| compound | case | method | remark | surface energy (mean of both faces, relative to the crystal and free HF and H2O at 0 K) [J/m²] | energy relative to the bulk monoclinic (P21/c) phase and free HF and H2O at 0 K [meV per cation] | energy change from the bare film (per O replaced by 2 F, taking up HF and giving off H2O, negative if favorable) [eV] | magnitude of the difference between its faces' vacuum levels [eV] |
|---|---|---|---|---|---|---|---|
| free-standing (110) slab of monoclinic (P21/c) HfO2 with 8 cation layers | 3 O removed per 38 Å² of each surface, with 2 F added in place of each | r2SCAN on r2SCAN+rVV10 geometries | not checked against measurements | -0.8 | -238.8 | -1.947 | 0.00 |